Relaxed structures from a DFT study of interstitial H in amorphous Al-Sn-Zn oxide (Al:Sn:Zn = 1:2:4)

They can include metastable forms and reference structures, such as a clean host or a free molecule. Learned potentials proposed many of the starting structures, and made any amorphous part.

A periodic cell (Al10HO95Sn20Zn40, charge -1), relaxed in r2SCAN:
166
Lattice="12.5944 0 0 0 12.5944 0 0 0 12.5944" pbc="T T T"
O 11.717 5.407 0.005
Zn 7.947 7.454 0.278
Al 6.812 0.216 0.43
Sn 9.498 2.014 0.52
Zn 3.669 1.098 0.737
O 11.115 0.959 0.896
O 7.637 1.672 1.038
Zn 2.244 8.754 0.96
O 4.01 3.191 1.124
O 9.359 6.292 1.165
Sn 4.884 6.702 1.19
Zn 6.43 10.043 1.195
Sn 11.354 7.034 1.355
Zn 5.984 3.041 1.496
O 0.575 7.935 1.464
O 0.221 11.227 1.477
O 0.72 3.022 1.554
H 1.857 6.114 1.619
O 9.744 10.785 1.593
O 7.761 8.795 1.812
Zn 11.688 4.01 1.981
O 6.464 11.97 1.957
O 9.769 3.331 2.102
Zn 2.493 3.87 2.154
Sn 11.142 12.11 2.317
O 2.261 5.771 2.428
O 3.316 0.159 2.469
O 5.122 9.45 2.468
Al 9.204 9.397 2.599
O 2.327 9.801 2.565
O 6.751 4.432 2.657
Zn 8.514 5.326 2.679
O 10.559 8.295 2.747
Zn 0.31 9.422 2.711
O 11.889 5.736 2.844
Zn 4.716 11.363 2.816
Zn 1.727 11.667 2.947
O 5.647 1.996 3.108
Zn 6.446 7.995 3.224
O 9.627 0.549 3.413
Zn 7.109 0.715 3.429
Zn 0.563 2.096 3.443
O 0.078 0.259 3.611
Zn 3.928 1.509 3.745
O 11.524 10.553 3.713
O 2.374 2.732 3.809
Zn 1.075 6.568 3.756
O 7.898 6.846 3.779
Zn 3.722 9.112 3.88
O 11.653 3.117 4.024
Sn 9.73 2.58 4.116
O 0.018 8.145 4.32
O 9.171 9.707 4.325
Sn 6.123 3.738 4.454
O 7.764 2.368 4.572
O 9.485 4.751 4.611
O 4.296 4.913 4.594
Al 10.874 8.847 4.615
Zn 11.495 5.036 4.685
O 5.209 7.942 4.729
O 4.371 10.978 4.709
Zn 8.949 11.523 4.798
O 2.527 7.833 4.947
O 1.509 10.888 5.001
O 1.012 4.95 5.14
O 7.244 12.315 5.248
Sn 12.234 11.589 5.322
O 4.713 2.52 5.424
Sn 2.821 3.82 5.466
Sn 8.49 6.357 5.594
Zn 3.876 6.585 5.582
O 10.294 7.474 5.726
O 6.892 4.982 5.952
Sn 1.074 8.821 5.95
Zn 5.78 11.341 6.025
O 10.359 11.988 5.987
O 9.938 2.174 6.158
O 11.834 9.709 6.166
Zn 3.103 11.172 6.163
Al 5.898 8.298 6.258
Zn 7.906 1.288 6.368
O 7.6 8.05 6.394
O 0.062 0.503 6.581
O 2.575 2.217 6.734
O 11.526 5.209 6.745
O 2.692 5.348 6.902
Al 0.824 5.469 6.891
O 0.454 7.232 7.134
O 5.372 9.709 7.149
O 4.358 12.478 7.12
Zn 10.454 3.705 7.244
O 5.076 7.072 7.304
O 2.253 9.791 7.28
Sn 4.538 1.924 7.4
Sn 10.775 0.677 7.463
O 6.514 1.992 7.465
Zn 5.74 5.191 7.581
Sn 11.063 7.099 7.645
Zn 1.578 0.734 7.651
O 9.078 6.335 7.748
Zn 8.277 8.457 8.134
O 8.884 0.838 8.159
O 4.521 3.778 8.169
O 11.477 2.332 8.475
O 0.799 4.55 8.468
Zn 2.856 4.467 8.747
O 10.142 8.662 8.741
Zn 7.428 3 8.781
O 9.281 3.811 8.821
Sn 4.805 8.384 8.881
Zn 4.831 11.799 8.913
O 11.361 11.966 8.865
Al 0.332 3.016 9.149
O 6.924 4.944 9.141
O 2.082 11.964 9.066
O 1.691 1.991 9.173
Al 8.617 5.403 9.178
O 2.773 8.009 9.318
O 12.561 9.415 9.303
Sn 1.908 9.91 9.28
O 6.792 8.658 9.37
Al 10.902 10.314 9.397
O 6.625 11.659 9.486
O 11.383 6.35 9.586
O 4.366 1.15 9.653
O 4.064 10.169 9.678
O 9.066 10.813 9.69
Sn 8.306 0.149 9.957
O 4.812 6.719 10.111
Zn 10.271 2.792 10.173
O 7.183 1.83 10.312
Sn 2.469 0.744 10.533
O 2.346 4.862 10.619
Zn 10.003 7.698 10.631
O 8.851 6.16 10.714
Sn 7.295 10.139 10.69
Al 5.523 1.925 10.83
O 12.351 3.434 10.787
Sn 0.135 5.452 10.799
Zn 11.474 12.545 10.808
Zn 6.072 5.396 10.868
O 9.876 1.032 10.99
Sn 3.037 6.844 11.043
O 5.1 3.604 11.167
O 11.297 10.629 11.194
O 1.065 7.111 11.338
Zn 0.017 8.865 11.312
O 1.742 9.901 11.43
O 0.582 0.557 11.454
O 8.553 8.901 11.666
Zn 3.893 10.27 11.713
O 2.591 2.317 11.85
O 9.453 3.451 11.808
O 7.832 11.935 11.88
Al 3.569 3.854 12.023
O 5.787 10.088 12.011
O 3.063 12.12 12.08
Zn 9.703 5.231 12.202
O 5.404 1.022 12.346
O 11.028 8.179 12.261
Zn 0.569 2.268 12.413
Zn 10.001 10.025 12.444
Zn 1.115 11.483 12.438
O 6.456 6.297 12.538
O 3.695 8.181 12.486
O 3.639 5.565 12.59

A periodic cell (Al10HO95Sn20Zn40, charge -1), relaxed in HSE06:
166
Lattice="12.5944 0 0 0 12.5944 0 0 0 12.5944" pbc="T T T"
Zn 7.923 7.448 0.294
Al 6.846 0.163 0.433
Sn 9.514 1.993 0.53
Zn 3.742 1.011 0.781
O 11.071 0.896 0.915
Zn 2.183 8.722 0.921
O 7.658 1.635 1.009
Sn 4.803 6.669 1.132
O 4.083 3.1 1.245
O 9.338 6.282 1.167
Zn 6.416 10.012 1.19
Sn 11.32 7.046 1.35
O 0.714 3.02 1.546
H 1.819 6.057 1.548
O 0.536 7.917 1.518
O 0.221 11.249 1.504
Zn 6.108 2.959 1.571
O 9.74 10.773 1.616
O 7.757 8.787 1.819
Zn 11.675 3.991 2.001
O 6.491 11.933 1.959
O 9.768 3.283 2.115
Zn 2.476 3.843 2.169
Sn 11.123 12.094 2.346
O 2.248 5.753 2.355
O 3.344 0.13 2.508
O 5.126 9.417 2.477
O 2.322 9.788 2.524
Al 9.193 9.387 2.612
O 6.784 4.391 2.706
Zn 8.516 5.342 2.715
Zn 0.312 9.427 2.729
O 11.855 5.735 2.817
O 10.54 8.283 2.755
Zn 4.762 11.344 2.85
Zn 1.737 11.65 2.958
O 5.72 1.921 3.165
Zn 6.428 7.989 3.239
O 9.583 0.55 3.434
Zn 7.197 0.673 3.468
Zn 0.551 2.088 3.454
O 0.034 0.26 3.635
Zn 3.964 1.518 3.746
Zn 1.046 6.575 3.678
O 11.515 10.55 3.726
O 2.377 2.704 3.817
O 7.879 6.857 3.803
Zn 3.702 9.106 3.86
O 11.636 3.118 4.014
Sn 9.728 2.571 4.139
O 0.003 8.139 4.329
O 9.168 9.693 4.335
Sn 6.146 3.734 4.491
O 7.786 2.383 4.642
O 9.454 4.763 4.599
O 4.304 4.886 4.557
Al 10.871 8.846 4.615
Zn 11.456 5.048 4.651
O 5.198 7.931 4.75
O 4.386 10.958 4.724
O 2.514 7.859 4.929
Zn 8.956 11.481 4.87
O 1.509 10.895 4.976
O 1.012 4.947 5.051
Sn 12.245 11.582 5.328
O 7.263 12.293 5.293
O 4.737 2.541 5.434
Sn 2.825 3.824 5.442
Zn 3.869 6.582 5.527
Sn 8.477 6.37 5.605
O 10.268 7.498 5.738
Sn 1.067 8.809 5.946
O 6.886 4.999 5.963
Zn 5.775 11.342 6.049
O 10.386 11.989 5.998
O 9.992 2.174 6.169
O 11.849 9.711 6.161
Zn 3.108 11.151 6.159
Al 5.879 8.288 6.279
Zn 7.898 1.283 6.404
O 7.582 8.049 6.413
O 0.074 0.47 6.608
O 2.606 2.224 6.714
O 11.488 5.24 6.684
O 2.696 5.394 6.794
Al 0.8 5.46 6.777
O 0.443 7.219 7.104
O 4.36 12.506 7.126
O 5.357 9.702 7.162
Zn 10.499 3.702 7.263
O 5.062 7.083 7.332
O 2.202 9.822 7.279
Sn 4.544 1.952 7.396
Sn 10.789 0.674 7.468
O 6.507 2.015 7.494
Zn 5.729 5.206 7.599
Sn 11.059 7.097 7.623
Zn 1.589 0.77 7.662
O 9.08 6.338 7.742
Zn 8.278 8.482 8.139
O 8.895 0.809 8.152
O 4.487 3.798 8.171
O 0.805 4.362 8.16
O 11.465 2.298 8.524
Zn 2.784 4.504 8.624
O 10.157 8.657 8.74
Zn 7.44 3.003 8.813
O 9.29 3.815 8.823
Sn 4.795 8.402 8.887
Zn 4.841 11.826 8.916
O 11.343 11.97 8.88
Al 0.334 3.032 9.123
O 6.932 4.948 9.147
O 2.094 11.991 9.099
O 1.692 2.001 9.19
Al 8.627 5.404 9.168
O 2.763 8.074 9.321
O 12.572 9.457 9.33
Sn 1.907 9.954 9.284
O 6.776 8.679 9.371
Al 10.901 10.322 9.408
O 11.418 6.35 9.535
O 6.637 11.666 9.504
O 4.379 1.157 9.675
O 4.069 10.193 9.669
O 9.058 10.787 9.684
Sn 8.342 0.12 9.952
O 4.776 6.746 10.108
Zn 10.279 2.786 10.179
O 7.226 1.789 10.313
O 2.096 5.139 10.33
Sn 2.484 0.79 10.545
Zn 9.978 7.727 10.63
O 12.382 3.53 10.745
O 8.882 6.155 10.699
Sn 7.27 10.139 10.696
Al 5.577 1.865 10.838
Zn 6.053 5.424 10.848
Sn 0.116 5.566 10.828
Zn 11.505 12.561 10.814
O 9.879 1.016 10.994
Sn 2.979 6.856 10.991
O 5.224 3.547 11.237
O 11.281 10.645 11.207
Zn 0.003 8.934 11.332
O 1.042 7.214 11.449
O 0.602 0.625 11.47
O 1.768 9.964 11.454
O 8.516 8.904 11.67
Zn 3.873 10.313 11.691
O 2.638 2.41 11.82
O 9.514 3.43 11.838
O 7.859 11.89 11.879
O 5.758 10.104 12.011
O 3.057 12.182 12.092
Al 3.781 3.725 12.196
Zn 9.694 5.226 12.202
O 5.437 0.955 12.342
Zn 0.633 2.406 12.336
O 10.998 8.195 12.265
Zn 9.958 10.046 12.442
O 3.594 5.456 12.473
O 6.417 6.313 12.526
O 3.655 8.096 12.489
Zn 1.116 11.55 12.469
O 11.699 5.447 12.592

A periodic cell (Al10O95Sn20Zn40), relaxed in r2SCAN:
165
Lattice="12.5944 0 0 0 12.5944 0 0 0 12.5944" pbc="T T T"
O 11.502 5.417 0.025
O 3.351 5.451 0.076
O 6.199 6.327 0.253
Zn 7.794 7.459 0.419
Al 6.784 0.054 0.485
Sn 9.52 1.982 0.572
Zn 3.63 1.097 0.703
Zn 2.041 8.922 0.687
O 11.248 1.116 0.965
Sn 4.419 6.781 1.107
Zn 6.102 9.688 1.115
O 3.99 3.187 1.178
O 9.248 6.318 1.229
O 7.83 1.279 1.272
Sn 11.284 7.069 1.357
O 0.201 11.26 1.443
O 0.846 3.209 1.543
O 0.575 7.932 1.518
Zn 5.857 2.837 1.612
O 9.75 10.897 1.593
O 6.196 11.496 1.657
O 7.713 8.847 1.936
Zn 11.73 4.064 1.964
O 9.757 3.409 2.133
Zn 2.576 4.22 2.101
O 5.022 8.374 2.137
O 2.4 9.892 2.334
Sn 11.195 12.201 2.342
O 3.129 0.413 2.472
Al 9.201 9.514 2.589
O 6.646 4.236 2.729
Zn 8.522 5.136 2.665
O 3.114 6.11 2.651
O 10.52 8.353 2.726
Zn 0.331 9.543 2.662
O 5.668 1.303 2.821
O 12.062 5.808 2.789
Zn 1.796 11.705 2.94
Zn 4.866 12.035 2.905
Zn 1.215 6.9 3.247
Zn 0.728 2.166 3.342
Zn 6.66 7.924 3.332
Zn 7.481 0.908 3.403
O 9.706 0.666 3.453
O 0.143 0.348 3.604
Zn 3.942 1.832 3.612
Zn 3.782 9.257 3.618
O 11.554 10.637 3.71
O 2.44 3.071 3.799
O 7.802 6.523 3.841
O 11.8 3.202 3.966
Sn 9.893 2.687 4.19
O 0.016 8.201 4.255
O 9.203 9.738 4.333
O 4.532 10.938 4.438
Zn 3.913 6.624 4.507
O 7.891 2.495 4.577
Al 10.909 8.911 4.6
Sn 6.318 3.9 4.667
O 9.661 4.795 4.685
Zn 11.683 5.146 4.688
O 2.553 7.973 4.715
O 5.27 8.02 4.655
O 1.631 10.926 4.918
Zn 9.057 11.524 4.883
O 5.08 2.395 5.148
O 4.426 4.901 5.08
O 7.382 12.388 5.185
O 1.022 5.162 5.297
Sn 12.368 11.638 5.316
Sn 2.679 3.983 5.59
Sn 8.572 6.374 5.658
O 10.306 7.549 5.739
Sn 1.102 8.762 5.891
Zn 5.941 11.341 5.858
O 10.487 12.046 5.983
O 11.919 9.755 6.125
Zn 3.33 10.968 6.058
O 10.046 2.221 6.206
O 7.06 4.994 6.163
O 7.546 8.066 6.311
Al 5.812 8.316 6.269
Zn 8.088 1.295 6.373
O 2.775 2.128 6.488
O 0.161 0.542 6.609
O 11.483 5.278 6.844
O 5.337 9.852 6.943
O 4.443 12.463 6.985
Sn 4.737 1.879 7.07
Al 0.716 5.501 7.139
O 0.434 7.294 7.221
O 2.266 9.757 7.213
O 2.406 4.946 7.33
O 6.663 1.928 7.429
Zn 10.448 3.756 7.353
O 5.068 7.169 7.406
Sn 10.884 0.699 7.495
Zn 1.744 0.821 7.571
Zn 5.637 5.31 7.611
Sn 11.015 7.209 7.686
O 9.026 6.418 7.789
O 4.692 3.638 8.023
Zn 8.233 8.527 8.037
O 8.988 0.816 8.182
O 11.48 2.339 8.577
O 10.084 8.782 8.656
Zn 7.285 3.094 8.79
Zn 4.853 11.819 8.8
O 9.239 3.874 8.892
Zn 3.03 3.966 8.877
O 0.392 4.755 8.876
O 11.395 11.961 8.883
Sn 4.783 8.315 9.026
O 2.069 12.01 9.008
O 1.767 2.176 9.102
O 6.849 4.995 9.177
Al 8.547 5.469 9.224
Sn 1.89 9.912 9.202
Al 0.283 3.053 9.329
O 2.74 7.987 9.345
O 6.781 8.679 9.319
O 12.543 9.41 9.272
Al 10.87 10.332 9.388
O 6.616 11.633 9.438
O 4.017 10.184 9.566
O 4.384 1.087 9.742
O 11.031 6.495 9.675
O 9.055 10.816 9.735
Sn 8.281 0.139 9.937
Zn 10.117 2.753 10.22
O 7.184 1.825 10.277
O 4.789 6.689 10.252
Sn 2.48 0.768 10.477
O 2.574 4.641 10.572
Zn 9.788 7.721 10.746
Sn 7.26 10.127 10.681
Sn 12.367 5.448 10.759
O 8.586 6.16 10.841
Zn 11.468 12.558 10.791
Al 5.548 1.899 10.875
Sn 2.882 6.647 10.931
O 12.263 3.378 10.972
Zn 6.085 5.412 11.003
O 9.841 0.994 11.078
O 5.153 3.592 11.233
O 0.925 6.967 11.221
Zn 12.542 8.826 11.214
O 11.287 10.631 11.188
O 0.585 0.603 11.392
O 1.675 9.895 11.419
Zn 3.885 10.402 11.588
O 8.473 8.898 11.763
O 7.733 11.856 11.827
O 2.613 2.252 11.871
O 9.253 3.411 11.871
O 5.659 9.77 11.85
Al 3.562 3.796 12.007
O 3.048 12.113 12.034
Zn 9.493 5.195 12.29
O 10.999 8.213 12.28
O 3.457 8.023 12.389
Zn 9.97 10.088 12.443
Zn 1.076 11.532 12.39
O 5.487 1.09 12.451
Zn 0.572 2.273 12.486
